formula; space group; functional; magnetic moment [μB/atom]
W3O2Cl14; P-1, #2; r²SCAN+D4; 0.00